Computed values

Formula & Space group & Case & Theory & Remark & Result \\
\hline
polar orthorhombic (Pca21) ZrO2 with uncompensated vacancies on 1.56% of the O sites & - & (001) film at +2% biaxial strain, Zr32O63 cell & LDA & not checked against measurements & calculated energy gap (counting any defect levels) 1.2 eV \\
orthorhombic titanium silicide TiSi2 & #70 & P_i diffusion, at rest P takes a site of Si and pushes that atom out, with a the shortest axis and c the longest, in the fastest direction, along [100], under 1 bar of P2, as if the solution stayed dilute and no compound formed & r2SCAN + harmonic transition-state theory & not checked against measurements; a lower, broken-up form of the interstitial isn't counted; one saddle of the network is mostly a move of host atoms, with an assumed prefactor; an unconverged hop may be higher & log10 permeability in atoms/(m·s) at 100 °C -3.1; log10 permeability in atoms/(m·s) at 400 °C 5.7; log10 permeability in atoms/(m·s) at 800 °C 9.8 \\